Simulation summary

[DFT-r2SCAN] Ca₄Rh₇Bi₆ in Im3̄m, No. 229: color coordinate L* = 79, CIELAB red-green coordinate a* = 0.00, CIE 1976 b* coordinate = 5, C*ab = 5
[r2SCAN+U] Y₂NiAlO₆ in P2₁/c, No. 14: μ_Ni = 1.02 μB
[DFT-r2SCAN] Ca₂MgAu₂Ga₃ in Cm, No. 8: imaginary part of the interband dielectric function at 3 eV = 14, imaginary part of the interband dielectric function at 5 eV = 4.6
[r2SCAN+rVV10] C₁₀H₁₈F₆N₄Si in P2₁/c, No. 14: C 2p electron count per atom (filled states) = 2.9, C 2p-band center vs. VBM (occupied states) = -4.78 eV, F 2p electron count per atom (filled states) = 5.7, F 2p-band center vs. VBM (occupied states) = -2.93 eV
[r2SCAN shifted to the HSE06 gap] MgCd4O5 in I-4: refractive index n (λ → ∞) = 2.10, electronic part of the relative permittivity (εel) = 4.40, real refractive index (589 nm) = 2.24, Δn(λ → ∞) = 0.005, birefringence (λ = 589 nm) = 0.029, lowest photon energy with direct absorption coefficient α_dir ≥ 1 μm⁻¹ = 1.64 eV
[r2SCAN+rVV10] Ag₂CdGeTe₄ in I4̄, No. 82: ab-plane effective electron mass = 0.077 m₀, electron mass parallel to the c-axis = 0.070 m₀
[DFT-r2SCAN] La₃NiN in Pnma, No. 62: real part of the relative permittivity at 633 nm = -1.5, Im(ε) at 633 nm = 15
[r2SCAN+rVV10 shifted to the HSE06 gap] C10H10LiNO3 in C2: refractive index n (λ → ∞) = 1.80, electronic part of the relative permittivity (εel) = 3.24, real refractive index (589 nm) = 1.89, Δn(λ → ∞) = 0.288, birefringence (λ = 589 nm) = 0.313, Abbe coefficient = 8.3